Simulation summary

crystal; space group; functional; plasma frequency [eV]; rms Fermi velocity [×10⁵ m/s]; resistivity times mean free path [×10⁻¹⁶ Ω m²]; lowest plasma frequency [eV]; highest plasma frequency [eV]; resistivity times mean free path along best axis [×10⁻¹⁶ Ω m²]
NiPtRhO6; P-31c; r²SCAN+U; 1.28; 1.46; 47.0; 1.27; 1.31; 43.8